formula & system & theory & remark & change in arsenic 3d binding energy from its perfect-crystal value [eV] \\
\hline
CuAu-I ordered InGaAs$_2$ & Hg atom occupying a Ga lattice site, In and Ga in alternate (001) planes (the real alloy is mostly random), charge -1, atom: As with 1 Ga at 2.42 Å, 2 In at 2.59 Å and 1 Hg at 2.63 Å, 2.6 Å from the defect & HSE06 ΔSCF on r²SCAN geometries & such values missed their lab check; one k-point can split like atoms by about 0.3 eV & -0.52 \\